First-principles data

## amorphous InGaZnO4 of low density (4.75 g/cm³), O atom (bonded to 1 In, 1 Ga and 1 Zn at 1.78 to 2.16 Å), defect-free, quenched sample 8
r²SCAN results
remark: such values missed their lab check; a learned potential made the glass
C_Q (e²qQ/h) of ¹⁷O: 4.72 MHz
η (EFG): 0.33